First-principles data

At the ωB97M-V//ωB97X-D3(BJ) level, removal of the hexamethyldisilazide ligand from SnH<sub>3</sub>(hmds) in the gas phase, leaving SnH<sub>3</sub> (hmds: bis(trimethylsilyl)amido) (remark: not checked against measurements) shows a 0 K bond dissociation energy of 3.41 eV.
At the r2SCAN-D4//ωB97X-D3(BJ) level, the gas-phase dissociation V(SMe)4 → V(SMe)3 + SMe (remark: not checked against measurements) shows a 0 K bond dissociation energy of 2.90 eV.